According to HSE06 ΔSCF on r²SCAN+rVV10 geometries, an O atom (in O2; bonded to O, and to As of the surface) of reacted O3 (split into O2 (on As and Ga) and O (on As and Ga)) on bare, unpassivated (110) In₀.₅Ga₀.₅As (surface coverage 0.69 nm⁻²) (remark: its lab check passed, but had no case like this; the alloy is an ordered stand-in; other products may be lower; less sure, as electrons probably drifted into a level that the hole pulls down) has a core-level O 1s binding energy (from the vacuum level of the adsorbate-free surface, calibrated to one measured line) of 536.59 eV.